Simulation summary

- EuBr3 (europium(III) bromide) (space group Cmcm), (021) surface plane: r2SCAN+rVV10 surface energy 0.22 J/m2
- LiPdGa2(331) slab (space group Fm-3m): DFT (r2SCAN) (remark: perhaps lowered by a distortion) surface energy 0.82 J/m2
- InAsO4 (indium arsenate) (space group Cmcm), (111) surface plane: DFT (r2SCAN) surface energy 0.89 J/m2
- BaAg3Cd2 (space group P6/mmm), (30-31) surface: DFT (r2SCAN) surface energy 0.69 J/m2